Computed values

With harmonic transition-state theory on rev-vdW-DF2, we obtain for the reaction IrCp(CO)2* → Ir(CO)2* + (Cp)* on Ir(211) precovered with 7.7 CO per nm² (1.82 nm² of surface per periodic cell) (remark: this method missed its lab check on clean surfaces' barriers; an adsorbate's ring lies on the surface, and has nearly left its metal; an adsorbed state may be short-lived; the saddle has no imaginary mode on a rigid slab; may be too fast, as any rise to the separated fragments isn't counted) a log10(k<sub>f</sub>/s⁻¹) at 200 °C of 12.3, a log10(k<sub>f</sub>/s⁻¹) at 300 °C of 12.4 and a log10(k<sub>f</sub>/s⁻¹) at 400 °C of 12.5.
Calculations on the reaction Al(CH3CH(CH2)CH3)* → Al* + CH3CH(CH2)CH3* on Al-terminated D023-ZrAl3(110) with harmonic transition-state theory on rev-vdW-DF2 (remark: this method missed its lab check on barriers) yield a log10(k<sub>f</sub>/s⁻¹) at 200 °C of 3.9, a log10(k<sub>f</sub>/s⁻¹) at 300 °C of 5.4, a log10(k<sub>f</sub>/s⁻¹) at 400 °C of 6.5 and a 300 °C reverse rate constant per site at unit coverages, log10(k/s⁻¹) of 5.6.
With harmonic transition-state theory on optB88-vdW//rev-vdW-DF2, we obtain for the reaction Hf(N(CH3)2)3(NH2)* + H* → Hf(N(CH3)2)2(NH2)* + HN(CH3)2* on Hf/N-terminated HfN(100) (remark: the same calculation in rev-vdW-DF2 missed its lab check on barriers; a much lower path may exist) a base-10 logarithm of the per-site forward rate constant in s⁻¹ at 200 °C and unit coverages of -13.7, a base-10 logarithm of the per-site forward rate constant in s⁻¹ at 300 °C and unit coverages of -9.0, a base-10 logarithm of the per-site forward rate constant in s⁻¹ at 400 °C and unit coverages of -5.7 and a 300 °C reverse rate constant per site at unit coverages, log10(k/s⁻¹) of 3.1.
With harmonic transition-state theory on rev-vdW-DF2, we obtain for the reaction Ti(CH3)2Cp2* → Ti(CH3)2(Cp)* + (Cp)* on Si-terminated C54-TiSi2(111) precovered with 7.7 CH3 per nm² (1.82 nm² of surface per periodic cell) (remark: this method missed its lab check on clean surfaces' barriers; the surface itself rearranges; only an estimate, as no saddle converged; may be too fast, as any rise to the separated fragments isn't counted) a log10(k<sub>f</sub>/s⁻¹) at 200 °C of -13.5, a log10(k<sub>f</sub>/s⁻¹) at 300 °C of -8.4, a log10(k<sub>f</sub>/s⁻¹) at 400 °C of -4.8 and a log10 of the probability of reaction per impinging gas molecule at 300 °C, provided the layer does not block it of -21.2.
Calculations on the reaction RuH* + H* → Ru* + H<sub>2</sub>* on Al/Ru-terminated RuAl(110) with harmonic transition-state theory on r2SCAN+rVV10//rev-vdW-DF2 (remark: the same calculation in rev-vdW-DF2 missed its lab check on barriers; the path's real top is probably higher; only an estimate, as no saddle converged; the slab's lower magnetic state isn't used) yield a base-10 logarithm of the per-site forward rate constant in s⁻¹ at 200 °C and unit coverages of 1.3, a base-10 logarithm of the per-site forward rate constant in s⁻¹ at 300 °C and unit coverages of 3.4, a base-10 logarithm of the per-site forward rate constant in s⁻¹ at 400 °C and unit coverages of 4.8 and a 300 °C reverse rate constant per site at unit coverages, log10(k/s⁻¹) of 5.5.
Calculations on the reaction Rh(cod)(Cp)* → Rh(cyclo[CCHCHCHCH])(cod)* + H* on Rh(211) precovered with 1.1 (Cp) per nm² (1.78 nm² cell, cod: 1,5-cyclooctadiene) with harmonic transition-state theory on optB88-vdW//rev-vdW-DF2 (remark: the same calculation in rev-vdW-DF2 missed its lab check on clean surfaces' barriers; an adsorbate's ring lies on the surface, and has nearly left its metal; may be too fast, as any rise to the separated fragments isn't counted) yield a log10(k<sub>f</sub>/s⁻¹) at 200 °C of 7.9, a log10(k<sub>f</sub>/s⁻¹) at 300 °C of 8.9 and a log10(k<sub>f</sub>/s⁻¹) at 400 °C of 9.6.
With harmonic transition-state theory on rev-vdW-DF2, we obtain for the reaction AlH3(N(CH3)3)* → AlH2(N(CH3)3)* + H* on Al/Ir-terminated IrAl(110) precovered with 6.8 Cl per nm² (1.02 nm² cell) (remark: this method missed its lab check on clean surfaces' barriers; it may split as it lands; the saddle has no imaginary mode on a rigid slab; may be too fast, as any rise to the separated fragments isn't counted) a log10(k<sub>f</sub>/s⁻¹) at 200 °C of 11.8, a log10(k<sub>f</sub>/s⁻¹) at 300 °C of 11.9 and a log10(k<sub>f</sub>/s⁻¹) at 400 °C of 12.0.
Calculations on the reaction AlI3* + NiCl2* → AlClI3* + NiCl* on Al-terminated Ni2Al3(10-11) with harmonic transition-state theory on optB88-vdW//rev-vdW-DF2 (remark: the same calculation in rev-vdW-DF2 missed its lab check on barriers; further bonds break past the saddle) yield a base-10 logarithm of the per-site forward rate constant in s⁻¹ at 200 °C and unit coverages of 1.2, a base-10 logarithm of the per-site forward rate constant in s⁻¹ at 300 °C and unit coverages of 3.2 and a base-10 logarithm of the per-site forward rate constant in s⁻¹ at 400 °C and unit coverages of 4.6.
With harmonic transition-state theory on r2SCAN+rVV10//rev-vdW-DF2, we obtain for the reaction AlH2(Me-amd)* → AlH(Me-amd)* + H* on Co(0001) (Me-amd: N,N'-dimethylacetamidinate) (remark: the same calculation in rev-vdW-DF2 missed its lab check on barriers; the barrier may be too low, as DFT didn't follow the whole path) a log10(k<sub>f</sub>/s⁻¹) at 200 °C of 13.0, a log10(k<sub>f</sub>/s⁻¹) at 300 °C of 13.1, a log10(k<sub>f</sub>/s⁻¹) at 400 °C of 13.1, a 300 °C reverse rate constant per site at unit coverages, log10(k/s⁻¹) of 3.2 and a log10 of the reactive sticking coefficient at 300 °C of 0.0.
With harmonic transition-state theory on RPBE//rev-vdW-DF2, we obtain for the reaction Ni(CH3NC(CH3)NCH2)(Me-amd)* → Ni(Me-amd)* + CH3NC(CH3)NCH2* on Ni/Si-terminated NiSi(010) (axes b < a < c) (Me-amd: N,N'-dimethylacetamidinate) (remark: the surface itself rearranges; the path may rise further; may include a sideways shift of the top layer, which this method favours; only an estimate, as no saddle converged) a log10(k<sub>f</sub>/s⁻¹) at 200 °C of 11.5, a log10(k<sub>f</sub>/s⁻¹) at 300 °C of 11.6 and a log10(k<sub>f</sub>/s⁻¹) at 400 °C of 11.7.
Calculations on ring-opening reaction of cyclo[CH(O)CHCHCHCH]* to adsorbed CHCHCHCHCHO over Pt(111) with harmonic transition-state theory on optB88-vdW//rev-vdW-DF2 (remark: the same calculation in rev-vdW-DF2 missed its lab check on barriers) yield a log10(k<sub>f</sub>/s⁻¹) at 200 °C of 5.2, a log10(k<sub>f</sub>/s⁻¹) at 300 °C of 6.7, a log10(k<sub>f</sub>/s⁻¹) at 400 °C of 7.7 and a log10(k<sub>rev</sub>/s⁻¹) at 300 °C of 3.3.
Calculations on the reaction CH3NCH* → CH3N* + CH* on Co/Si-terminated CoSi2(110) with harmonic transition-state theory on rev-vdW-DF2 (remark: this method missed its lab check on barriers) yield a log10(k<sub>f</sub>/s⁻¹) at 200 °C of 2.4, a log10(k<sub>f</sub>/s⁻¹) at 300 °C of 4.2, a log10(k<sub>f</sub>/s⁻¹) at 400 °C of 5.4 and a 300 °C reverse rate constant per site at unit coverages, log10(k/s⁻¹) of -0.6.
Calculations on the reaction Ni(Cp)* + H* → Ni* + CpH* on Al-terminated NiAl(100) with harmonic transition-state theory on r2SCAN+rVV10//rev-vdW-DF2 (remark: the same calculation in rev-vdW-DF2 missed its lab check on barriers; the saddle is only one stage's, and another may be higher; DFT didn't follow the whole path) yield a base-10 logarithm of the per-site forward rate constant in s⁻¹ at 200 °C and unit coverages of -10.1, a base-10 logarithm of the per-site forward rate constant in s⁻¹ at 300 °C and unit coverages of -6.6, a base-10 logarithm of the per-site forward rate constant in s⁻¹ at 400 °C and unit coverages of -4.0 and a 300 °C reverse rate constant per site at unit coverages, log10(k/s⁻¹) of 0.1.
Calculations on the reaction MoCp2* → Mo(cyclo[CCHCHCHCH])(Cp)* + H* on Si-terminated hexagonal MoSi2(10-11) with harmonic transition-state theory on optB88-vdW//rev-vdW-DF2 (remark: the same calculation in rev-vdW-DF2 missed its lab check on barriers; the surface itself rearranges; a lower path, on which other bonds change too, may exist; a much lower path may exist) yield a log10(k<sub>f</sub>/s⁻¹) at 200 °C of -0.9, a log10(k<sub>f</sub>/s⁻¹) at 300 °C of 1.8 and a log10(k<sub>f</sub>/s⁻¹) at 400 °C of 3.8.
With harmonic transition-state theory on rev-vdW-DF2, we obtain for the dissociation of SiHCl<sub>3</sub>* into SiCl<sub>3</sub>* and H* on the Si-terminated NbSi<sub>2</sub>(10-12) surface precovered with 13.7 Si atoms/nm² (1.53 nm² of surface per periodic cell) (remark: this method missed its lab check on clean surfaces' barriers; the layer has a lower arrangement that the search missed; the surface itself rearranges; may be too fast, as any rise to the separated fragments isn't counted) a log10(k<sub>f</sub>/s⁻¹) at 200 °C of 6.3, a log10(k<sub>f</sub>/s⁻¹) at 300 °C of 7.3, a log10(k<sub>f</sub>/s⁻¹) at 400 °C of 8.1 and a log10 of the reactive sticking coefficient at 300 °C of -4.7.
With harmonic transition-state theory on RPBE//rev-vdW-DF2, we obtain for the reaction MoHCp(CO)3* → MoCp(CO)3* + H* on Mo(110) precovered with 9.1 NH per nm² (1.75 nm² of surface per periodic cell) (remark: an adsorbed state may be short-lived; it may split as it lands; the layer has a lower arrangement that the search missed; no saddle was found on the path; may be too fast, as any rise to the separated fragments isn't counted) a log10(k<sub>f</sub>/s⁻¹) at 200 °C of 9.3, a log10(k<sub>f</sub>/s⁻¹) at 300 °C of 10.1 and a log10(k<sub>f</sub>/s⁻¹) at 400 °C of 10.6.
With harmonic transition-state theory on rev-vdW-DF2, we obtain for the reaction Ru(cymene)(tmm)* → Ru(cymene)* + tmm* on Ru(0001) precovered with 5.0 H per nm² (1.59 nm² cell, cymene: p-cymene, tmm: trimethylenemethane) (remark: this method missed its lab check on clean surfaces' barriers; the search may have missed a lower arrangement of the layer; DFT didn't follow the whole path; may be too fast, as any rise to the separated fragments isn't counted) a log10(k<sub>f</sub>/s⁻¹) at 200 °C of 4.7, a log10(k<sub>f</sub>/s⁻¹) at 300 °C of 6.1 and a log10(k<sub>f</sub>/s⁻¹) at 400 °C of 7.2.
Calculations on the surface reaction MoO<sub>2</sub>Br<sub>2</sub>* + Si* ⟶ MoO<sub>2</sub>Br* + SiBr* over Si-terminated Mo<sub>3</sub>Si(110) with 17.7 nm⁻² of preadsorbed Si (1.35 nm² of surface per periodic cell) with harmonic transition-state theory on RPBE//rev-vdW-DF2 (remark: the surface itself rearranges; an adsorbed state may be short-lived; the layer rearranges into a higher form than its reference, and a lower one may exist; the search may have missed a lower arrangement of the layer; a lower path, on which other bonds change too, may exist; a lower minimum lies just before the saddle) yield a base-10 logarithm of the per-site forward rate constant in s⁻¹ at 200 °C and unit coverages of 3.0, a base-10 logarithm of the per-site forward rate constant in s⁻¹ at 300 °C and unit coverages of 4.6 and a base-10 logarithm of the per-site forward rate constant in s⁻¹ at 400 °C and unit coverages of 5.8.
Calculations on the reaction Cu(Me-amd)* → Cu(CH3NC(CH3)NCH2)* + H* on Al/Cu-terminated η2-CuAl(001) (axes b < c < a) (Me-amd: N,N'-dimethylacetamidinate) with harmonic transition-state theory on rev-vdW-DF2 (remark: this method missed its lab check on barriers; the barrier may be too low, as DFT didn't follow the whole path) yield a log10(k<sub>f</sub>/s⁻¹) at 200 °C of -1.8, a log10(k<sub>f</sub>/s⁻¹) at 300 °C of 0.8, a log10(k<sub>f</sub>/s⁻¹) at 400 °C of 2.6, a 300 °C reverse rate constant per site at unit coverages, log10(k/s⁻¹) of 0.3 and a log10 of the reactive sticking coefficient at 300 °C of 0.0.
Calculations on H<sub>2</sub>O* dissociation into OH* and H* on the Si-terminated (112) surface of tetragonal WSi<sub>2</sub> with 14.5 preadsorbed O atoms per nm² (1.24 nm² of surface per periodic cell) with harmonic transition-state theory on rev-vdW-DF2 (remark: this method missed its lab check on clean surfaces' barriers; the surface itself rearranges; the layer rearranges into a higher form than its reference, and a lower one may exist; the layer has a lower arrangement that the search missed; may include a further rebuilding of the surface; only an estimate, as no saddle converged) yield a log10(k<sub>f</sub>/s⁻¹) at 200 °C of -0.3, a log10(k<sub>f</sub>/s⁻¹) at 300 °C of 2.1 and a log10(k<sub>f</sub>/s⁻¹) at 400 °C of 3.8.
With harmonic transition-state theory on r2SCAN+rVV10//rev-vdW-DF2, we obtain for the reaction SiI2N(CH3)2* → SiIN(CH3)2* + I* on Sc/Si-terminated ScSi(010) (axes c < a < b) (remark: the same calculation in rev-vdW-DF2 missed its lab check on barriers; the saddle is mainly another motion than the bond's breaking; a reactant or product has no intact minimum) a log10(k<sub>f</sub>/s⁻¹) at 200 °C of 11.7, a log10(k<sub>f</sub>/s⁻¹) at 300 °C of 11.8 and a log10(k<sub>f</sub>/s⁻¹) at 400 °C of 11.9.
With harmonic transition-state theory on RPBE//rev-vdW-DF2, we obtain for CH<sub>3</sub>NH<sub>2</sub>* dissociating to CH<sub>2</sub>NH<sub>2</sub>* + H* on Al/Cu-terminated θ-CuAl<sub>2</sub>(101) a log10(k<sub>f</sub>/s⁻¹) at 200 °C of -5.9, a log10(k<sub>f</sub>/s⁻¹) at 300 °C of -2.8, a log10(k<sub>f</sub>/s⁻¹) at 400 °C of -0.6, a 300 °C reverse rate constant per site at unit coverages, log10(k/s⁻¹) of 1.9 and a log10 of the reactive sticking coefficient at 300 °C of -14.9.
With harmonic transition-state theory on optB88-vdW//rev-vdW-DF2, we obtain for the reaction Al(EtCp)(CH3)2* → Al(CH3)2* + (EtCp)* on Al/Co-terminated CoAl(110) (remark: the same calculation in rev-vdW-DF2 missed its lab check on barriers; an adsorbate's ring lies on the surface, and has nearly left its metal; only an estimate, as no saddle converged) a log10(k<sub>f</sub>/s⁻¹) at 200 °C of 11.5, a log10(k<sub>f</sub>/s⁻¹) at 300 °C of 11.9 and a log10(k<sub>f</sub>/s⁻¹) at 400 °C of 12.3.
Calculations on the reaction SiCl* + H* → HCl* + Si* on Si/Ti-terminated Ti5Si3(0001) with harmonic transition-state theory on optB88-vdW//rev-vdW-DF2 (remark: the same calculation in rev-vdW-DF2 missed its lab check on barriers; the program warned about an electronic state; only an estimate, as no saddle converged) yield a base-10 logarithm of the per-site forward rate constant in s⁻¹ at 200 °C and unit coverages of -11.2, a base-10 logarithm of the per-site forward rate constant in s⁻¹ at 300 °C and unit coverages of -7.0, a base-10 logarithm of the per-site forward rate constant in s⁻¹ at 400 °C and unit coverages of -4.0 and a 300 °C reverse rate constant per site at unit coverages, log10(k/s⁻¹) of 11.7.